First-principles data

- trigonal C₂S₂ScZr₃ [P3m1]: DFT-r2SCAN elastic constant C11 307 GPa, elastic constant C12 84.5 GPa, elastic constant C13 88.2 GPa, elastic constant C33 320 GPa, elastic constant C44 126 GPa, elastic constant C14 3.3 GPa
- Na4Ga3Si3O12Br [P-43n]: DFT-r2SCAN mean Bader atomic volume of sodium 9.4 Å3, mean Bader atomic volume of gallium 9.0 Å3, mean Bader atomic volume of silicon 2.8 Å3, mean Bader atomic volume of oxygen 19.1 Å3, mean Bader atomic volume of bromine 54.2 Å3